DFT results

| compound | case | functional | remark | co-adsorption energy of both molecules before reaction (negative if bound) [eV] |
|---|---|---|---|---|
| low quartz SiO2(10-10) with 7.6 vicinal silanols per square nanometre | etch step (*O)3Si(OH) + HF(g) + NH3(g) → (*O)3SiF + H2O(g) + NH3(g) (HF replacing OH, with NH3 as the proton's relay), 1.31 nm² slab model | HSE06-D3(BJ)//r²SCAN+rVV10 | not checked against measurements; a proton is already shared or passed in the adsorbed state | -1.72 |